Calculated properties

| crystal | symmetry | system | theory | remark | result |
|---|---|---|---|---|---|
| C15 Mg$_{2}$Th | - | neutral Mg$_\text{Th}$ defect, supercell of 24 atoms | r²SCAN | - | average outward breathing displacement of the defect's nearest neighbours -0.003 Å; max. displacement of host atoms 0.018 Å |
| (11$\bar{2}$0) InCrO$_{2}$ surface | R$\bar{3}$m | thickness t = 4.5 Å | GGA-PBEsol | - | work function 3.64 eV |
| K$_{2}$NaAg$_{3}$C$_{6}$N$_{6}$ | P$\bar{3}$1m | neutral Na$_\text{Ag}$ defect, 36-atom supercell, elemental reference states | PBEsol+D3(BJ) | doubtful: it includes the strain energy of another functional's geometry | formation enthalpy -1.41 eV |
| IrPt$_{2}$CuAl$_{8}$ | C222 | - | HSEsol | - | DOS within ~0.4 eV of E$_{F}$ 0.348 states/eV per atom |
| V3W3N4 | P4mm | - | rev-vdW-DF2 | - | DOS within ~0.4 eV of E$_{F}$ 0.496 states/eV per atom |
| Ti$_{2}$Pd$_{2}$Sn | R$\bar{3}$m | - | GGA-PBEsol | - | V/N 16.2 Å³ per atom |
| rock-salt InAs | Fm-3m | Se substituting for As, 1 in 16 | HSE | doubtful | DOS within ~0.4 eV of E$_{F}$ 0.453 states/eV per atom |
| Sc$_{3}$ZrPd$_{12}$ | P4/mmm | - | vdW-DF3-opt1 | - | DOS within ~0.4 eV of E$_{F}$ 0.589 states/eV per atom |
| Ce2InGe2 | P4/mbm | - | PBEsol+SOC | - | computed E$_{gap}$ 0.00 eV |
| (11$\bar{2}$0) KZnSb surface | P$\bar{6}$m2 | thickness t = 6.7 Å | r²SCAN | - | electron affinity (EA) 2.86 eV |
| KAuSeS | I4/m | - | HSE | - | V/N 27.1 Å³ per atom |
| CoTeI | Pmmn | isolated sheet, 3-layer-thick film | PBEsol+DMFT | - | largest paramagnetic-state d-shell local moment at long times 0.208 Bohr magnetons; largest unscreened (instantaneous) d-shell local moment 1.357 Bohr magnetons; quasiparticle mass renormalization 1.559 |
| V$_{5}$S$_{8}$ | C2/m | Ni$_\text{V}$ defect (site 1 of 3), 1 in every 10 substituted | GGA-PBEsol | - | a 11.09 Å; unit-cell parameter b 6.495 Å; unit cell dimension c 7.698 Å; average bond length at the dopant site (6 nearest neighbors) 2.333 Å; relative variation of the volume per atom -1.678 % |
| InGaS$_{2}$Se | Cmc2$_{1}$ | isolated sheet, 3-layer-thick film | r2SCAN+D3(BJ)-ATM | - | cleavage energy 0.25 J m⁻² |
| ZrWMo$_{2}$S$_{8}$ | P$\bar{6}$m2 | neutral Va$_\text{S}$ defect (site 4 of 4), 36-atom supercell, elemental reference states | r2SCAN+SOC | doubtful: it includes the strain energy of another functional's geometry | formation enthalpy 2.43 eV |
| La$_{6}$CoTe$_{2}$ | P31m | - | HSE | - | DOS within ~0.4 eV of E$_{F}$ 0.818 states/eV per atom |